Simulation summary

formula & functional & remark & binding energy [meV/Å²] & spacing [Å] & interface dipole [eV] \\
\hline
bilayer with MoSeTe on top of MgAl2S4 & r²SCAN+rVV10 & - & 14.5 & 3.78 & 0.0603 \\
bilayer with SnSe2 on top of HfS2 & r²SCAN+rVV10 & - & 13.2 & 3.42 & -0.0466 \\
bilayer with PbBi2Te4 on top of PtSTe & r²SCAN+rVV10 & unreliable, as it has next to no gap & 14.5 & 3.65 & 0.0915 \\
bilayer with BiTeBr on top of BiOI & r²SCAN+rVV10 & - & 10.1 & 3.60 & 0.0132 \\
bilayer with BN on top of ZrSeS & r²SCAN+rVV10 & - & 15.1 & 3.36 & -0.168 \\
PtTe2 on HfSSe & r²SCAN+rVV10 & unreliable, as it has next to no gap & 14.4 & 3.58 & -0.263 \\
PtSeS on PtSe2 & r²SCAN+rVV10 & - & 15.2 & 3.33 & 0.155 \\
bilayer with BiTeCl on top of PbI2 & r²SCAN+rVV10 & - & 8.28 & 3.49 & 0.0151 \\
bilayer with WSi2N4 on top of GaS & r²SCAN+rVV10 & - & 16.7 & 3.35 & -0.0840 \\
bilayer with PtSSe on top of ZrSe2 & r²SCAN+rVV10 & - & 14.6 & 3.43 & -0.0833 \\
bilayer with PtTeSe on top of W0.75Mo0.25Te2 & r²SCAN+rVV10 & - & 16.8 & 3.59 & 0.335 \\
bilayer with WSe2 on top of PbI2 & r²SCAN+rVV10 & - & 11.8 & 3.66 & 0.0403 \\
HfS3 on MgAl2Se4 & r²SCAN+rVV10 & - & 14.1 & 3.56 & 0.0200 \\
GaS on GeSe & r²SCAN+rVV10 & - & 15.8 & 3.45 & -0.0631 \\
HfS2 on InSe & r²SCAN+rVV10 & - & 12.8 & 3.37 & 0.0494 \\
bilayer with W0.75Mo0.25Te2 on top of phosphorene & r²SCAN+rVV10 & - & 18.9 & 3.66 & -0.141 \\